Q: What does r²SCAN-L give for BaPdF4 (I4/mcm)?
A: The average ¹⁹F NMR chemical shielding is 542 ppm and the range of ¹⁹F NMR shieldings across sites is 0 ppm.